Computed values

O-site N dopant in low-density a-InGaZnO<sub>4</sub> (5.24 g/cc), first shell of the O site before the defect is introduced: Zn at 2.00 Å, In at 2.04 and 2.05 Å by HSE06 (relaxed in HSE06) (remark: a learned potential made the glass; not checked against measurements, and a related check on crystals missed; the RPA puts such levels lower in energy; one site in one model) -> (+/-) defect level below the bottom of the conduction band 0.72 eV
w-GaN with a 180° domain wall on (10-10), zigzag-type domain wall, IDB* configuration, strained biaxially by +1% transverse to the polar axis by r2SCAN+rVV10 (remark: this method missed its lab check) -> excess length normal to the domain wall 5 pm
amorphous SiO<sub>2</sub> bearing 4.1 silicon-bound CH<sub>3</sub> groups per square nanometer, Zr atom (in a molecule with no bond to the surface; bonded to 3 N and 5 C) of intact adsorbed ZrCp(NMe2)3, at a coverage of 0.69/nm² by HSE06 ΔSCF on r2SCAN+rVV10 geometries (remark: not checked against measurements; one small patch, and a learned potential made the glass; less sure for a transition metal in a compound) -> core-level Zr 3d5/2 binding-energy shift (relative to Zr bonded to 3 N and 5 C in gaseous ZrCp(NMe2)3) -0.66 eV
gas-phase reaction AlF2Cl → AlFCl + F by a collision-limit estimate on CCSD(T)//PBE0-D3(BJ) (remark: not checked against measurements) -> log₁₀ of the upper-bound high-pressure-limit rate coefficient in s⁻¹ at 200 °C -53.9, log₁₀ of the upper-bound high-pressure-limit rate coefficient in s⁻¹ at 300 °C -41.4, log₁₀ of the upper-bound high-pressure-limit rate coefficient in s⁻¹ at 400 °C -32.7